Within r2SCAN, YCo4Al (F-43m, #216) is found to have an ε1 at 633 nm of -4.4 and a dielectric loss factor ε″ at 633 nm wavelength of 24.